r2SCAN+rVV10 gives a free-standing (001) film of 6 cation layers cut from monoclinic (P21/c) ZrO2 (2×1 cell, bare, doped with 2 Gd for Zr and 1 O vacancy per 54 Å² cell, dopants in the outermost cation layer) (remark: not checked against measurements) a mean effective co-ordination number of gadolinium of 4.7, a mean Gd bond distance of 2.243 Å, a mean net atomic charge of Gd from Bader analysis of 2.08 e, a shortest Gd–Gd distance of 4.14 Å, a shortest Gd–V_O distance of 2.37 Å and an average bond vector change in regions remote from the dopants of 0.05 Å.